{"compound": "Sc3Ni2Ag", "space_group": "P4/mmm", "system": "on the lattice of Sc3Pd2Ag", "method": "HSE06", "DOS within ~0.2 eV of EF [states/eV per atom]": 0.508}